## SiGe cluster model Ge(GeH₃)(SiH₃)₂-H undergoing Ge-H oxidation by aqueous HO₂⁻, single-step oxidation in 1 M etchant, 3 extra water molecules treated explicitly
ωB97M-V/SMD//B3LYP-D4 results
remark: this method missed its lab check; probably too high, as this functional overestimates saddles with a long O-O bond
electronic energy of the transition state relative to the separated reactants (Ge-O forms, H-O forms, Ge-H breaks and O-O breaks): 84.2 kJ/mol

## aqueous oxidation of the Ge-Ge bond of GeH3-GeH3 (a cluster model of germanium) by H2O2, single-step oxidation in 1 M etchant, 3 extra water molecules treated explicitly
ωB97M-V/SMD//B3LYP-D4 results
remark: this method missed its lab check
electronic energy of the transition state relative to the separated reactants (2 Ge-O bonds form, Ge-Ge breaks and O-O breaks): 124.8 kJ/mol